First-principles data

Formula & System & Theory & Remark & Thermochemical reaction threshold ΔE(0 K) [eV] \\
\hline
ionizing collision of an electron with a free AlOF₂ molecule producing AlOF + F⁺ + 2e & - & ωB97M-V//ωB97X-D3(BJ) & not checked against measurements & 22.40 \\
gas-phase dissociative electron attachment e⁻ + AlMe2(NSi2H6) → AlMe(NSi2H6)⁻ + CH3 & - & ωB97M-V//ωB97X-D3(BJ) & not checked against measurements & 2.16 \\
gas-phase dissociative electron attachment e⁻ + InMe(nPr) → InMe + nPr⁻ & - & PBE0-D3(BJ)//ωB97X-D3(BJ) & not checked against measurements & 1.10 \\
gas-phase dissociative electron attachment e⁻ + tfac → CH3C(O)CHCCF3⁻ + O & parent molecule: the neutral radical of the trifluoroacetylacetonato ligand & r2SCAN-D4//ωB97X-D3(BJ) & not checked against measurements & 3.04 \\